DFT results

PtAsSe4 [C2/m, No. 12] by r2SCAN+rVV10 → spectral extent of optical hyperbolicity 0.15 eV, ⟨ε2^inter⟩ (800–2500 nm) 11
Sr2EuMoO6 [P2_1/c, No. 14] by r2SCAN meta-GGA → log-log slope of magnetic moment versus volume 0.04, bulk modulus B 128 GPa
NaLaCo4P4 [P4/mmm] by r2SCAN meta-GGA → m(La) 0.10 Bohr magnetons, m(Co) 0.58 Bohr magnetons
Ir3Te8 [R-3, No. 148] by r2SCAN+rVV10 → density of states at the Fermi energy including spin-orbit interaction 0.33 per eV per atom
Rh6Zn5Al [Cmmm, No. 65] by r2SCAN meta-GGA → wavelength of the reflectance dip 590 nm, reflectance at the dip minimum 46 %
MgZr2 [I4/mmm, No. 139] by r2SCAN meta-GGA → compression modulus 62 GPa
NaIn2I3 [Immm, No. 71] by r2SCAN+rVV10 → mh* along b 0.28 m₀, effective hole mass along the crystallographic c axis 0.55 m₀, m*h,a 1.0 m₀
ThOSe [P4/nmm] by r2SCAN meta-GGA → VB1–VB2 splitting 0.00 eV
C11H12N6O3 [Cc, No. 9] by r2SCAN+rVV10 shifted to the HSE06 gap → optical absorption edge at 1 μm⁻¹ (direct transitions only) 4.19 eV, computed absorption onset relative to the band gap 0.04 eV, optical absorption edge at 10 μm⁻¹ (direct transitions only) 4.27 eV, direct optical absorption coefficient α at λ = 589 nm 0.00 per μm, ideal solar cell efficiency η (thickness L = 0.5 μm, direct absorption) 0.0 %
TlNbV2O8 [Pnma] by r2SCAN meta-GGA → me* along b 2.4 m₀, electron effective mass me* along the c direction 2.5 m₀, effective electron mass in the a direction 8.0 m₀
CaSc3Pd8 [R3m, No. 160] by r2SCAN meta-GGA → wavelength of the reflectance dip 480 nm, reflectance at the dip minimum 56 %
Ba2AgGa3Ge4 [P-4m2, No. 115] by r2SCAN meta-GGA → number of electrons in occupied 4p states per Ga atom 2.2, barycentre of the filled part of the Ga 4p band referenced to the Fermi energy -4.21 eV, number of electrons in occupied 4s states per Ge atom 1.5, barycentre of the filled part of the Ge 4s band referenced to the Fermi energy -8.43 eV, number of electrons in occupied 4p states per Ge atom 3.1, barycentre of the filled part of the Ge 4p band referenced to the Fermi energy -3.00 eV
majindeite (Mg2Mo3O8) by HSE06 hybrid DFT → computed direct gap Eg^dir 2.98 eV, bandgap calculated with spin–orbit coupling (SOC) 2.97 eV
KNaSO4 [P-3m1, No. 164] by r2SCAN meta-GGA → basal-plane hole effective mass 6.4 m₀, effective hole mass along the crystallographic c axis 6.5 m₀
K2Hg2CdSe4 [C2/m] by r2SCAN+rVV10 → minimum mercury–selenium bond distance d_min 2.61 Å, minimum cadmium–selenium bond distance d_min 2.79 Å, minimum potassium–selenium bond distance d_min 3.35 Å
Ca3Ag8Ga3 [Immm, No. 71] by r2SCAN meta-GGA → Im ε_inter at ħω = 0.5 eV 111, Im ε_inter at ħω = 0.75 eV 74, Im ε_inter at ħω = 1 eV 47, Im ε_inter at ħω = 1.25 eV 31, Im ε_inter at ħω = 1.5 eV 20, Im ε_inter at ħω = 2 eV 11
Ca2VO4 [P2_1/c, No. 14] by r2SCAN+U → magnetic moment per atom 0.00 μB per atom
Ba3CuNb2O9 [C2/m, No. 12] by r2SCAN meta-GGA (remark: elastically unstable) → elastic stiffness C44 -8.1 GPa, elastic stiffness C55 76.5 GPa, elastic stiffness C66 42.3 GPa, elastic stiffness C15 15.2 GPa, elastic stiffness C25 15.2 GPa, elastic stiffness C35 18.1 GPa
KAg2RhF6 [R-3, No. 148] by r2SCAN meta-GGA → number of electrons in occupied 3p states per K atom 6.0, occupied K 3p band center relative to the valence band maximum -11.95 eV, number of electrons in occupied 4d states per Ag atom 9.9, occupied Ag 4d band center relative to the valence band maximum -1.44 eV, number of electrons in occupied 4d states per Rh atom 7.1, occupied Rh 4d band center relative to the valence band maximum -1.87 eV
AgSb2F12 [P-1, No. 2] by r2SCAN+rVV10 → elastic stiffness C11 33.2 GPa, elastic stiffness C12 12.0 GPa, elastic stiffness C13 16.7 GPa, elastic stiffness C22 53.2 GPa, elastic stiffness C23 18.2 GPa, elastic stiffness C33 43.3 GPa
La2NiIr3 [R-3m, No. 166] by r2SCAN meta-GGA → absorption cross section per unit volume of a small sphere in water from 400 to 700 nm 14 μm²/μm³, absorption cross section per unit volume of a small sphere in water from 700 to 1350 nm 3.0 μm²/μm³
C12H12Na2O14Rb2 [P-1, No. 2] by r2SCAN+rVV10 → minimum hydrogen–oxygen bond distance d_min 0.98 Å, minimum hydrogen–carbon bond distance d_min 1.09 Å, minimum carbon–oxygen bond distance d_min 1.23 Å, minimum sodium–oxygen bond distance d_min 2.30 Å, minimum rubidium–oxygen bond distance d_min 2.79 Å
Ca6Pt3Ag [P2_1/m, No. 11] by r2SCAN meta-GGA → average QTAIM charge of Ca 1.30 e, average QTAIM charge of Pt -2.13 e, average QTAIM charge of Ag -1.42 e
Y5Ni2As [I4/mcm, No. 140] by r2SCAN meta-GGA → reflectivity for light of wavelength 450 nm 44 %, reflectivity for light of wavelength 550 nm 50 %, reflectivity for light of wavelength 633 nm 51 %, reflectivity for light of wavelength 650 nm 51 %
La4NTeSe2 [Cmcm, No. 63] by r2SCAN+rVV10 → L* 49, color coordinate a* 6, CIE 1976 b* coordinate -4, chroma (C*ab) 7
ZrAgB [Cmcm] by r2SCAN meta-GGA → DOS at the Fermi level 0.30 per eV per atom
Cs3CeSc2S6 [C2/m, No. 12] by r2SCAN+rVV10 shifted to the HSE06 gap → computed absorption onset relative to the band gap 0.08 eV, optical absorption edge at 10 μm⁻¹ (direct transitions only) 5.05 eV, direct optical absorption coefficient α at λ = 589 nm 0.00 per μm, ideal solar cell efficiency η (thickness L = 0.5 μm, direct absorption) 7.9 %
Ce3ThO8 [Pm-3m, No. 221] by r2SCAN meta-GGA → conduction-band density-of-states effective mass 28 m₀, effective density of states in the conduction band at room temperature 3.8e+21 per cm³, energy separation between the two lowest conduction bands 0.00 eV, hole effective mass mp* 1.3 m₀, DOS effective mass m*_DOS (holes) 2.7 m₀, effective density of states at the valence band edge at room temperature 1.1e+20 per cm³
LiAgMgCl4 [Imma, No. 74] by r2SCAN meta-GGA → volume per atom 22.0 Å^3/atom
CuSeO4 [C2/c, No. 15] by HSE06 hybrid DFT → largest absolute integrated magnetization in any Cu atomic sphere 0.76 Bohr magnetons [experimental value: CuSeO4 (Pnma): ordered moment 0.9 μB (for Cu, 7.2 K)]
VFeRh2 [I4/mmm, No. 139] by r2SCAN meta-GGA → volume per atom 13.3 Å^3/atom
SrCaY2In4 [R-3m] by r2SCAN meta-GGA → L* 83, color coordinate a* -2, CIE 1976 b* coordinate -2, chroma (C*ab) 3